Simulation summary

Q: What does DFT-r2SCAN give for HfN (Fm-3m) (in shear on (111) along [11-2], other stresses relaxed)?
A: The modulus of rigidity at low strain is 199 GPa.

Task: estimate the DFT-PBEsol result for Co (P63/mmc) (in shear on (0001) along [1-100], other stresses relaxed).
Answer: modulus of rigidity at low strain 113 GPa

Q: What does DFT-r2SCAN give for hexagonal Ti₂AlC (P6₃/mmc) (MAX phase, shear system (0001)[21̄1̄0], all other stress components held at zero)?
A: The modulus of rigidity at low strain is 119 GPa.